When rhombohedral InUCl6 (space group R-3, no. 148) is calculated with r2SCAN+U, the occupation n_5s per In atom is 1.9, the occupied In 5s band center relative to the valence band maximum is -1.63 eV, the occupation n_5p per In atom is 0.7, the occupation n_6d per U atom is 2.4, the occupation n_5f per U atom is 2.6 and the occupied U 5f band center relative to the valence band maximum is -1.58 eV.
We ran r2SCAN meta-GGA on Sr3Al11 (space group Immm) and found that its occupation n_3p per Al atom is 2.3 and its DOS-weighted average of E − EF over occupied Al 3p states is -2.99 eV.